formula, case, method, remark, ¹⁷O C_Q magnitude averaged over all sites [MHz], site-averaged magnitude of the ¹⁷O NMR quadrupolar coupling C_Q (63 sites with 3 metal atoms in the first coordination shell) [MHz], site-averaged magnitude of the ¹⁷O NMR quadrupolar coupling C_Q (32 sites with 4 metal atoms in the first coordination shell) [MHz]
amorphous InGaZnO4 of low density (5.24 g/cm³), "96 O atoms, defect-free, quenched sample 3", r²SCAN with semicore states, such values missed their lab check; a learned potential made the glass, 4.03, 4.71, 2.65